1. Co substituting for Cu at the Σ5 (310)[001] symmetric tilt grain boundary in θ-CuAl2, areal solute density 1.1 atoms/nm²: DFT-PBEsol (remark: not checked against measurements; may include another fault beside the boundary) segregation energy from the same sort of site in bulk CuAl2 (negative if bound) (most stable site) -0.09 eV